[hybrid DFT (HSE06)] tetragonal ZnAgMn [P4/nmm, #129]: calculated bandgap energy = 0.00 eV
[hybrid DFT (HSE06)] monoclinic HfIn2Se3 [P21/m, #11], free-standing 2D crystal, 2 ML: calculated bandgap energy = 0.79 eV
[HISS] tetragonal CoRu4Ta2Ti3 [P4mm, #99]: calculated bandgap energy = 0.00 eV
[HISS] trigonal CdTlSbBr6 [P312, #149], (11-20) slab, 10.7 Å slab: calculated bandgap energy = 3.98 eV
[hybrid DFT (HSE06)] IrNb, slab model of the (101) surface, thickness ~9 Å, V replacing the outermost Nb atoms: calculated bandgap energy = 0.00 eV
[r2SCAN+rVV10] monoclinic PbCdAsSb [Cc, #9]: calculated bandgap energy = 0.00 eV
[rev-vdW-DF2] monoclinic Sn2VS4Se2 [C2/m, #12] (remark: doubtful: the cells may differ in a second way, such as a distortion that only some of them made, so their differences needn't come from the stated change): calculated bandgap energy = 0.00 eV
[HISS] monoclinic TaGdO4 [P2/c, #13] (remark: doubtful: the k-points may have missed a band edge, or a crossing of bands): calculated bandgap energy = 6.48 eV
[DFT (r2SCAN)] tetragonal NiPtW [I4mm, #107], (110) slab, 7.7 Å slab: calculated bandgap energy = 0.00 eV
[HISS] NiSnBi, (11-20) film, about 8 Å thick (on the ordered crystal's own axes), with Pb for the outermost Sn: calculated bandgap energy = 0.00 eV
[DFT (r2SCAN)] Hf3Nb2C3N2 [I4/mmm]: calculated bandgap energy = 0.00 eV
[hybrid DFT (HSE06)] Ti15In6BiAs2 [Fmmm]: calculated bandgap energy = 0.00 eV
[hybrid DFT (HSE06)] V2TaNbO8 [Immm] (remark: doubtful): calculated bandgap energy = 1.27 eV
[hybrid DFT (HSE06)] rhombohedral GaIrSrBa [R3m, #160], (11-20) slab, 6.5 Å slab: calculated bandgap energy = 0.00 eV
[hybrid DFT (HSE06)] trigonal Cu3Ti2Ta2 [P3m1, #156]: calculated bandgap energy = 0.00 eV
[PBEsol+DMFT] PdCrP, slab model of the (10-10) surface, thickness: approx. 11 Å: calculated bandgap energy = 0.00 eV
[hybrid DFT (HSE06)] AuPdYMg, slab model of the (110) surface, thickness ~12 Å, Ag replacing the outermost Au atoms: calculated bandgap energy = 0.00 eV
[DFT (LDA)] tetragonal Co4MoNbTi6 [I4/mmm, #139]: calculated bandgap energy = 0.00 eV
[DFT-PBEsol] orthorhombic W4V8Zr4C7N [Fmm2, #42]: calculated bandgap energy = 0.00 eV
[hybrid DFT (HSE06)] orthorhombic LiO3 [Imm2, #44], (100) slab, 8.2 Å slab: calculated bandgap energy = 0.00 eV
[hybrid DFT (HSE06)] hexagonal Ag2Pd3Y3 [P63/mcm, #193], (10-11) slab, 4.4 Å slab: calculated bandgap energy = 0.00 eV
[vdW-DF3-opt1] trigonal Zn2TlCsSb2 [P-3m1, #164], (11-20) slab, 6.8 Å slab: calculated bandgap energy = 0.42 eV
[r2SCAN+rVV10] monoclinic NbNiO4 [C2/m, #12]: calculated bandgap energy = 0.00 eV
[vdW-DF3-opt1] monoclinic BiPd2Ca2 [C2/c, #15]: calculated bandgap energy = 0.00 eV
[HISS] orthorhombic Ni3Au2PdCo [Imm2, #44]: calculated bandgap energy = 0.00 eV
[DFT (r2SCAN)] rhombohedral ThBaSb2 [R-3m, #166], (11-20) slab, 6.9 Å slab: calculated bandgap energy = 0.00 eV
[DFT (LDA)] Ir, (311) slab, 13.9 Å slab: calculated bandgap energy = 0.00 eV [measured: bulk Ir (fcc, Fm-3m): band gap = 0 eV (a metal, no gap)]
[DFT (r2SCAN)] tetragonal CrNa2O4 [I-42m, #121], (100) slab, 13.8 Å slab: calculated bandgap energy = 2.98 eV
[HSE06+D3] SrBi2O4 [R-3m], sheet, 1 layer: calculated bandgap energy = 3.87 eV
[BLYP] V2CoNi2Si4 [P3m1], (11-20) surface, 7.5 Å film: calculated bandgap energy = 0.00 eV
[HSE12s] tetragonal SnVTi [I4/mmm, #139], (001) slab, 21.4 Å slab: calculated bandgap energy = 0.00 eV
[HSEsol] trigonal Rh3Mn2Sb [P-3m1, #164], (11-20) slab, 8.7 Å slab: calculated bandgap energy = 0.00 eV